First-principles data

crystal & space group & functional & remark & ΔH$_{f}$ [eV atom⁻¹] \\
\hline
PtNi5 & P2/m & LDA & doubtful: it includes the strain energy of another functional's geometry & 0.05 \\
C$_{4}$Hf$_{4}$PZr & R3m, No. 160 & PBE & - & -1.05 \\
HfZrTiN3 & P3m1 & r2SCAN & doubtful: it includes the strain energy of another functional's geometry & -1.96 \\
Pt2Ir2SiGe3 & Pm & MACE-MPA-0 (machine-learned potential) & - & -0.49 \\
La$_{2}$MnO$_{6}$Si & P4/mmm, No. 123 & SCAN & doubtful: it includes the strain energy of another functional's geometry & -3.09 \\
NbReB & Fmmm & r2SCAN & doubtful: it includes the strain energy of another functional's geometry & -0.42 \\
HfO$_{8}$SiZr$_{2}$ & Cm, No. 8 & WC & - & -3.27 \\
Li5PO & F-43m & PBE & doubtful: it includes the strain energy of another functional's geometry & -0.77 \\
CdHg$_{2}$STe$_{2}$ & P3m1, No. 156 & LDA & - & -0.24 \\
Al3B5N6P2 & P3m1 & rVV10 & - & -0.28 \\
TaV2MoCN3 & No. 156 & PBE & - & -0.68 \\
Hf$_{3}$NSi$_{4}$Zr$_{2}$ & R3m, No. 160 & PBEsol & - & -0.78 \\